DFT results

crystal; symmetry; method; n(Mn 3d) per atom summed over filled states; occupied Mn 3d band center relative to the Fermi level [eV]; n(In 5s) per atom summed over filled states; occupied In 5s band center relative to the Fermi level [eV]; n(In 5p) per atom summed over filled states; occupied In 5p band center relative to the Fermi level [eV]
Mn5In3O12; P1, No. 1; r2SCAN+U; 4.9; -4.36; 0.6; -6.61; 0.7; -5.14